Simulation summary

gaseous GaH2(NiPr2)⁺, doublet, cation of: (diisopropylamido)dihydridogallium; ωB97X-D3(BJ); Ga-H distance (center to ligand): 1.542 Å; Ga-N distance: 1.973 Å; H-Ga-H angle: 138 degrees; H-Ga-N angle: 111 degrees
gaseous GaH2Br⁺, doublet, cation of: bromodihydridogallium; ωB97X-D3(BJ); Ga-H distance (center to ligand): 1.529 Å; Ga-Br distance: 2.523 Å; Br-Ga-H angle: 102 degrees; H-Ga-H angle: 156 degrees
gaseous GaH2(NEtMe)⁻, doublet, anion of: (ethylmethylamido)dihydridogallium; ωB97X-D3(BJ) (remark: the ion is at best metastable); Ga-H distance (center to ligand): 1.618 Å; Ga-N distance: 1.933 Å; H-Ga-H angle: 115 degrees; smallest H-Ga-N angle: 107 degrees; largest H-Ga-N angle: 108 degrees
gaseous GaH2(OiPr)⁺, doublet, cation of: dihydrido(isopropoxo)gallium; ωB97X-D3(BJ); Ga-H distance (center to ligand): 1.534 Å; Ga-O distance: 1.963 Å; H-Ga-H angle: 148 degrees; H-Ga-O angle: 106 degrees